First-principles data

crystal  space group  theory  result
LaY2ScS4  P2/m  r²SCAN  ħω_p (intraband, unscreened) 5.76 eV; minimum principal-axis bare plasma energy ħω_p,min 5.60 eV; lowest plasmon energy 2.89 eV; spectral width of the transmission window above the plasmon 0.00 eV; LSPR quality factor −ε′/ε″ (λ = 633 nm) 2.4; solar absorptance of an opaque sample 30 %
Sc4TiAl3  P4/mmm  r²SCAN  ħω_p (intraband, unscreened) 2.78 eV; lowest plasmon energy 14.22 eV; LSPR quality factor −ε′/ε″ (λ = 633 nm) 0.05; solar absorptance of an opaque sample 46 %; visible transmittance T_vis at a film thickness of 10 nm 23 %; hyperbolic bandwidth 0.00 eV